DFT results

monoclinic C7H8Se [P21, #4] was studied in r2SCAN+D3(BJ) (remark: without LO-TO splitting), where its maximum zone-center phonon frequency (no LO-TO splitting) equals 3194 cm-1.

tetragonal Ti2Al3 [I4/mmm, #139] was studied in EAM (force field) (remark: doubtful: it relaxed to a cell whose proportions differ from the given one's by over 8%; without LO-TO splitting), where its maximum zone-center phonon frequency (no LO-TO splitting) equals 266 cm-1.

hexagonal NbFeAs [P-62m, #189] was studied in r2SCAN (remark: not the ground state; doubtful: it relaxed to a cell whose proportions differ from the given one's by over 8%; without LO-TO splitting), where its maximum zone-center phonon frequency (no LO-TO splitting) equals 287 cm-1.

MgHfRh4Zn2 [P4/mmm] was studied in PET-MAD-S 1.6 (machine-learned potential) (remark: without LO-TO splitting), where its maximum zone-center phonon frequency (no LO-TO splitting) equals 323 cm-1.

monoclinic YMn3In9 [C2/m, #12] was studied in SevenNet-0 (machine-learned potential) (remark: without LO-TO splitting), where its maximum zone-center phonon frequency (no LO-TO splitting) equals 195 cm-1.

orthorhombic In2Al3PAs4 [Imm2, #44] was studied in MACE-MPA-0+D3(BJ) (machine-learned potential) (remark: without LO-TO splitting), where its maximum zone-center phonon frequency (no LO-TO splitting) equals 401 cm-1.

La2FeIr4Si3 [P-4m2] was studied in PET-OMat-S (machine-learned potential) (remark: not the ground state; without LO-TO splitting), where its maximum zone-center phonon frequency (no LO-TO splitting) equals 414 cm-1.

Within PBEsol, tetragonal Ta3Fe2Au [P4/mmm, #123] (remark: without LO-TO splitting) is found to have a maximum zone-center phonon frequency (no LO-TO splitting) of 258 cm-1.

hexagonal TlYbSe2 [P63/mmc, #194] was studied in PET-OMat-S (machine-learned potential) (remark: without LO-TO splitting), where its maximum zone-center phonon frequency (no LO-TO splitting) equals 190 cm-1.

Within r2SCAN, orthorhombic Y3NbO7 [Pnma, #62] (keeping the La3NbO7 lattice) (remark: without LO-TO splitting) is found to have a maximum zone-center phonon frequency (no LO-TO splitting) of 855 cm-1.

Within GFN1-xTB (tight binding), cubic IrPd7 [Fm-3m, #225] (remark: without LO-TO splitting) is found to have a maximum zone-center phonon frequency (no LO-TO splitting) of 200 cm-1.

Within PBEsol, tetragonal W2NbAl5 [I4/mmm, #139] (remark: without LO-TO splitting) is found to have a maximum zone-center phonon frequency (no LO-TO splitting) of 356 cm-1.

tetragonal Bi2FeScO6 [P4/mmm, #123] was studied in MACE-MPA-0 (machine-learned potential) (remark: without LO-TO splitting), where its maximum zone-center phonon frequency (no LO-TO splitting) equals 660 cm-1.

Within PBEsol, orthorhombic Mg2ZnAl [Amm2, #38] (remark: without LO-TO splitting) is found to have a maximum zone-center phonon frequency (no LO-TO splitting) of 307 cm-1.

Within MACE-MPA-0 (machine-learned potential), monoclinic Sr2ZrIrO6 [C2/m, #12] (remark: without LO-TO splitting) is found to have a maximum zone-center phonon frequency (no LO-TO splitting) of 708 cm-1.

NiAgAs [F-43m] was studied in PET-OMat-S (machine-learned potential) (remark: without LO-TO splitting), where its maximum zone-center phonon frequency (no LO-TO splitting) equals 212 cm-1.

Within PBEsol, monoclinic Ag5S2Cl [C2/m, #12] (remark: without LO-TO splitting) is found to have a maximum zone-center phonon frequency (no LO-TO splitting) of 285 cm-1.

Within PET-OMat-S (machine-learned potential), tetragonal MgPd5Sn [P4/mmm, #123] (remark: without LO-TO splitting) is found to have a maximum zone-center phonon frequency (no LO-TO splitting) of 242 cm-1.

orthorhombic MgIn2GaSn2 [Ibam, #72] was studied in PBEsol (remark: without LO-TO splitting), where its maximum zone-center phonon frequency (no LO-TO splitting) equals 236 cm-1.

Within EAM (force field), hexagonal PtPd15 [P-6m2, #187] (remark: without LO-TO splitting) is found to have a maximum zone-center phonon frequency (no LO-TO splitting) of 217 cm-1.

orthorhombic YGeSi [Cmcm, #63] was studied in r2SCAN (remark: without LO-TO splitting), where its maximum zone-center phonon frequency (no LO-TO splitting) equals 443 cm-1.

trigonal Cd3Hg3Se5Te [P3m1, #156] was studied in Stillinger-Weber (force field) (remark: without LO-TO splitting), where its maximum zone-center phonon frequency (no LO-TO splitting) equals 251 cm-1.

Within PET-OMAD-S (machine-learned potential), hexagonal YScCS [P63mc, #186] (remark: without LO-TO splitting) is found to have a maximum zone-center phonon frequency (no LO-TO splitting) of 569 cm-1.

Within PET-OMat-S (machine-learned potential), rhombohedral WTa2Co [R-3m, #166] (remark: without LO-TO splitting) is found to have a maximum zone-center phonon frequency (no LO-TO splitting) of 209 cm-1.

Within MACE-MPA-0 (machine-learned potential), monoclinic NiNb4 [C2/m, #12] (remark: without LO-TO splitting) is found to have a maximum zone-center phonon frequency (no LO-TO splitting) of 199 cm-1.

Within HSE06, Pd2AuIn [P4/mmm] (remark: without LO-TO splitting) is found to have a maximum zone-center phonon frequency (no LO-TO splitting) of 179 cm-1.

tetragonal Ti4TaAl5 [P4/mmm, #123] was studied in MACE-MPA-0 (machine-learned potential) (remark: without LO-TO splitting), where its maximum zone-center phonon frequency (no LO-TO splitting) equals 289 cm-1.

monoclinic HfMo3N4 [C2/m, #12] was studied in PET-OMAD-S (machine-learned potential) (remark: without LO-TO splitting), where its maximum zone-center phonon frequency (no LO-TO splitting) equals 620 cm-1.

monoclinic Cu2HgGeOTe3 [Cm, #8] was studied in MACE-MPA-0 (machine-learned potential) (remark: without LO-TO splitting), where its maximum zone-center phonon frequency (no LO-TO splitting) equals 459 cm-1.

orthorhombic Ag2Se3 [Fdd2, #43] was studied in r2SCAN (remark: without LO-TO splitting), where its maximum zone-center phonon frequency (no LO-TO splitting) equals 237 cm-1.

Within PET-OMat-S (machine-learned potential), Ni2CuAl [Pmmn] (remark: without LO-TO splitting) is found to have a maximum zone-center phonon frequency (no LO-TO splitting) of 331 cm-1.

Within SevenNet-0 (machine-learned potential), orthorhombic LaRu2CP [Cmcm, #63] (remark: without LO-TO splitting) is found to have a maximum zone-center phonon frequency (no LO-TO splitting) of 669 cm-1.